{"compound": "amorphous SiO2 with 4.1 OH per nm²", "system": "reaction O-H* + ZrCl4 → O-ZrCl3* + HCl at a full inhibitor layer of (dimethylamino)trimethylsilane (bound by SiMe3(NMe2) + H* → SiC3H9* + C2H7N; 2.8 per nm²), less one molecule per cell,, 1.45 nm² cell, gas at 10 Pa", "method": "transition-state theory on ωB97M-V//r²SCAN+rVV10", "remark": "not checked against measurements; one patch of a glass that a learned potential made; the slab has a lower form; with estimated vibrations", "common logarithm of the net per-site reaction rate in s⁻¹ at 150 °C, competition from other reactions ignored": 2.9, "common logarithm of the net per-site reaction rate in s⁻¹ at 250 °C, competition from other reactions ignored": 2.4, "common logarithm of the net per-site reaction rate in s⁻¹ at 350 °C, competition from other reactions ignored": 2.0}